When Mg2Bi3As (C2) is calculated with PBEsol, the mean atomic volume is 29.5 Å³/atom.
When Rb4AlGa3Si2Ge2 (Imm2) is calculated with PET-MAD-S 1.6 (machine-learned potential), the mean atomic volume is 29.7 Å³/atom.